{"formula": "Si(001)-(2×1):H surface (termination intact outside the sites involved)", "case": "band of the Ge-Si stretch of SiH3 bonded to Ge (one mode per cell) at the reacting site after the step SiH3CH3(g) → SiH3* + CH3* (at neighbouring atoms of two dimers in one row (bare Ge and bare Ge)), 2.4 nm² per periodic cell", "xc": "PBEsol", "remark": "not checked against measurements; the product may have lower forms; rough, from few k-points", "in-plane IR intensity per cell (x + y) [km/mol]": 0.4}
{"formula": "low-cristobalite SiO2(101) (single-silanol coverage: 4.9 nm⁻²)", "case": "band of the bend of SH bonded to Hf (mixed with the torsion of OH bonded to Si; one mode per cell) at the reacting site after the step O-HfCl3* + H2S → O-HfCl2(SH)* + HCl (earlier: HfCl4 binds at O-H and loses Cl as HCl), 1.6 nm² per periodic cell", "xc": "PBEsol", "remark": "not checked against measurements; the product may have lower forms; rough, from few k-points", "in-plane IR intensity per cell (x + y) [km/mol]": 31}